Calculated properties

Crystal	Space group	System	Method	Remark	Result
BaPdGa	P213	-	HSE12	-	density of states within about 0.4 eV of the Fermi level 0.529 states/eV per atom
orthorhombic perovskite zinc metagermanate	-	(100) facet, 10.1-Å-thick slab	HSE	-	computed band gap 3.37 eV
Bi1 O4 Y1	P2/c	-	HISS	doubtful	computed widest gap near the Fermi level 3.647 eV; computed gap between filled and empty levels 3.647 eV
La2 Nb2 O5 S2	I4/mmm	N incorporated on the O sublattice (NO) (4-fold site), doped with 10% nitrogen	WC	-	density of states within about 0.4 eV of the Fermi level 0.324 states/eV per atom
Ag2 Pd9 Pt1	P4/mmm	Mg incorporated on the Ag sublattice (MgAg), site fraction 1/4	r²SCAN	-	lattice constant a 3.913 Å; lattice constant c 11.94 Å; mean distance from the doped site to its 12 nearest neighbours 2.776 Å; change in volume per atom -0.331 %
P1 Pt8 Y2	Cm	-	HISS	-	density of states within about 0.4 eV of the Fermi level 0.327 states/eV per atom
Al1 Mn1 Ni1 Ru1	F-43m	(110) facet, 6.2-Å-thick slab	GGA-PBEsol	-	surface energy 2.30 J/m²
Co2 Si2 Zr1	I4/mmm	Ag incorporated on the Zr sublattice (AgZr), site fraction 1/5	HSE	doubtful: it includes the strain energy of another functional's geometry	substitution energy 4.09 eV